Computed values

When B<sub>2</sub>Al<sub>2</sub>AsSb<sub>3</sub> (Fmm2, no. 42) is calculated with DFT (PBEsol), the density of states within about 0.2 eV of the Fermi level is 0.027 states/eV per atom.

We ran r2SCAN meta-GGA on CuRb<sub>2</sub>Cs<sub>3</sub>SbAs (R3m, no. 160) and found that its electron effective mass is 0.23 electron masses.

We ran LAK on YAg<sub>2</sub>AsO<sub>4</sub> (P2/m, no. 10) and found that its computed band gap is 0.19 eV.

When Cu<sub>4</sub>Ti<sub>3</sub>Mg (R-3m, no. 166) is calculated with r2SCAN meta-GGA, the volume is 14.4 Å³ per atom.

We ran PET-OMAD-S (machine-learned potential) on P<sub>9</sub>Se<sub>4</sub>S<sub>2</sub> (P-1, no. 2) and found that its formation energy is -0.02 eV per atom.

We ran DFT (PBEsol) on In<sub>3</sub>Ni<sub>2</sub>Zr (P6/mmm, no. 191) and found that its computed band gap is 0.00 eV.

When alpha-Ti (P6<sub>3</sub>/mmc, no. 194) is calculated with HSEsol (remark: doubtful: the average over energy may be far from the value at the Fermi level itself, and can even change the other way), the density of states within about 0.2 eV of the Fermi level is 0.534 states/eV per atom.

When AgCNS (C2/c, no. 15) (-1.5% biaxial strain in the (100) plane, other dimensions held) is calculated with DFT (PBEsol), the electron effective mass is 0.53 electron masses.

When HfZrTiS6 (Cm) is calculated with HSE06+D3(BJ), the computed band gap is 1.29 eV.

We ran MACE-MPA-0 (machine-learned potential) on Sn<sub>2</sub>Cu<sub>2</sub>P<sub>3</sub>Sb (C2, no. 5) and found that its formation energy is -0.01 eV per atom.

We ran PET-OMat-S (machine-learned potential) on Pb<sub>2</sub>NaRbP<sub>2</sub> (P3m1, no. 156) and found that its volume is 31.2 Å³ per atom.

We ran HSE06 hybrid DFT on Mo<sub>2</sub>InCsO<sub>8</sub> (P-3m1, no. 164) (+2.4% uniaxial strain along [11-20]) and found that its computed band gap is 5.77 eV.